DFT results

Task: estimate the r²SCAN+rVV10 result for the band of the Si-O stretch of OH bonded to Hf and Si (one mode per cell) at the reacting site after the step O-HfCl3* + H2Se → O-HfCl2(SeH)* + HCl (earlier: HfCl4 binds at O-H and loses Cl as HCl) on OH-terminated α-cristobalite SiO₂(101) with 4.9 single Si-OH groups per nm² (cell area 1.6 nm²) (remark: such values missed their lab check in r2SCAN+rVV10; the product may have lower forms).
Answer: harmonic frequency ω 823 cm^-1 and harmonic vibrational frequency upon H-to-D isotopic substitution 801 cm^-1

Q: What does HSE06 give for the O_{S}-O_{S} associate in 2H-molybdenum disulphide (2H polytype, at the measured lattice, charge 0, D3h symmetry, local vibrational mode: the 2nd highest of 4, shared by the defect's O and O)?
A: The harmonic frequency ω is 545 cm^-1.

Q: What does PBEsol give for the band of the symmetric Si-B stretch of BH2 bonded to two Si (one mode per cell) at the reacting site after the step B2H6(g) → BH3* + BH3(g) (at the two atoms of one dimer (bare Si and bare Si)) on otherwise H-terminated Si₀.₂₅Ge₀.₇₅(001)-(2×1) (cell area 2.5 nm²) (remark: the product may have lower forms)?
A: The harmonic frequency ω is 584 cm^-1.

Q: What does r2SCAN give for the C_{S}-C_{S} associate in 2H-tungsten disulfide (2H polytype, at the measured lattice, charge -1, D3h symmetry, local vibrational mode: the 4th highest of 5, shared by the defect's C and C)?
A: The harmonic frequency ω is 509 cm^-1 and the wavenumber ν̃ in the harmonic approximation with both defect C atoms labelled with C-13 instead of C-12 is 492 cm^-1.

Task: estimate the PBEsol at r²SCAN's lattice result for the Sr_{Hf}-N_{O} associate in ordered Hf₀.₅Zr₀.₅O₂ (No. 7) (polar orthorhombic phase, Hf and Zr in alternate (001) planes, charge -1, at a 4-fold site of O, C1 symmetry, local vibrational mode: the only one, mainly a stretch of O-N) (remark: its lab check passed, but had no case like this; may lie within the host's longitudinal optical band).
Answer: harmonic frequency ω 819 cm^-1

Q: What does PBEsol give for the band of the symmetric B-F stretch of F bonded to B (one mode per cell) at the reacting site before the step F* + BF2* → BF3 (earlier: BF3 dissociates at its bond to F) on pristine Rh(111) (cell area 1.0 nm²) (remark: such values missed their lab check in r2SCAN+rVV10)?
A: The harmonic frequency ω is 1005 cm^-1.

Q: What does RPBE at r²SCAN's lattice give for Hf on Al's site next to interstitial H in θ-Al2O3 (C2/m) (charge 0, Cs symmetry, local vibrational mode: the 3rd highest of 3)?
A: The harmonic vibrational frequency (100-site supercell, single k-point) is 1335 cm^-1.

Task: estimate the PBEsol result for the band of the O-H stretch of weakly hydrogen-bonded OH bonded to Hf (one mode per cell) at the reacting site after the step O-H* + RuCp2 → O-Ru(C5H5)* + CpH on hydroxylated monoclinic HfO₂(-111) slab carrying 2.3 bridging and 2.3 terminal OH groups per square nanometer (cell area 1.3 nm²) (remark: such values missed their lab check in r2SCAN+rVV10; the product may have lower forms).
Answer: harmonic frequency ω 3598 cm^-1

Q: What does RPBE at r²SCAN's lattice give for Cd on Ga's site next to interstitial Be in wurtzite GaN (P63mc) (charge +1, C1 but nearly Cs symmetry, local vibrational mode: the highest of 7, mainly a stretch of N-Be)?
A: The harmonic frequency ω is 946 cm^-1.

Q: What does RPBE at r²SCAN's lattice give for the Al_{La}-Al_{La} associate in A-type lanthana (charge 0, Ci but nearly C2h symmetry, local vibrational mode: the 3rd highest of 7) (remark: its lab check passed, but had no case like this)?
A: The harmonic frequency ω is 691 cm^-1.

Q: What does rev-vdW-DF2 give for the band of the Ir-C stretch of CH3 bonded to Ir (one mode per cell) at the reacting site before the step Me* → CH2* + H* (earlier: Me is adsorbed alone) on pristine Ir(111) (cell area 1.0 nm²) (remark: such values missed their lab check in r2SCAN+rVV10)?
A: The harmonic frequency ω is 492 cm^-1.

Task: estimate the PBEsol result for the band of the bend of OH bonded to two Zn (mixed with the bend of OH bonded to Ga; the higher in wavenumber of 2 such; one mode per cell) at the reacting site after the step O-H* + O-ZnEt* → (O)2Zn* + C2H6 (earlier: ZnEt2 binds at O-H and loses Et as C2H6) on amorphous InGaZnO₄ surface with 6.9 OH groups per nm² (cell area 1.2 nm²) (remark: such values missed their lab check in r2SCAN+rVV10; one small patch, and a learned potential made the glass; the product may have lower forms).
Answer: harmonic frequency ω 947 cm^-1

Task: estimate the PBEsol result for the band of the scissor of NH2 bonded to two Mo (one mode per cell) at the reacting site after the step NH3 → NH2* + H* (NH3 dissociates at a bond to H) on (2×1)-O on Mo(110), 0.5 ML, threefold hollow adsorption (cell area 1.1 nm²) (remark: such values missed their lab check in r2SCAN+rVV10; the product may have lower forms).
Answer: harmonic frequency ω 1477 cm^-1

Q: What does r2SCAN give for the Si_{Ga}-Mg_{Ga} associate in monoclinic gallium(III) oxide (charge 0, at a 6-fold site of Ga and a 4-fold site of Ga, C1 symmetry, local vibrational mode: the 3rd highest of 4, mainly a stretch of O-Si) (remark: its lab check passed, but had no case like this)?
A: The harmonic frequency ω is 861 cm^-1, the ω_harm (defect ²⁸Si → ³⁰Si) is 853 cm^-1 and the harmonic LVM frequency with one ¹⁶O located 1.65 Å from the defect Si replaced by ¹⁸O is 842 cm^-1.

Q: What does PBEsol at r²SCAN's lattice give for the Hᵢ-Cu_{Ga} associate in zincblende gallium arsenide (charge -1, C3v symmetry, local vibrational mode: the highest of 2, mainly a stretch of As-H) (remark: rough, as the stretch pulls hard on its neighbours)?
A: The harmonic vibrational frequency (64-site supercell, single k-point) is 1939 cm^-1.

Task: estimate the r2SCAN result for the Hᵢ-Cl_{O} associate in cuprite (copper(I) oxide) (charge -2, C1 symmetry, local vibrational mode: the 3rd highest of 3) (remark: the structure may be metastable in r2SCAN).
Answer: harmonic frequency ω 917 cm^-1